Calculated properties

According to DFT-PBEsol, C11b WSi2 (112)[1-10] symmetric tilt grain boundary containing interstitial N (one segregated atom for every 0.82 nm² of boundary) (remark: not checked against measurements) has a segregation energy for the energetically preferred site, interstitial solute in bulk WSi2 as reference (negative = stable segregation) of -1.38 eV.